With r²SCAN, we obtain for an interstitial N2 molecule in amorphous In-Zn oxide (In:Zn = 2:1) (charge 0, as an N2 molecule, with N bonded to Zn at 2.43 Å, and N bonded to no metal) (remark: a learned potential made the glass) a d_N–N of 1.099 Å, a highest local vibrational mode frequency of the defect (harmonic, frozen host) of 2312 cm⁻¹ and an average net Bader charge on that N of -0.08 e.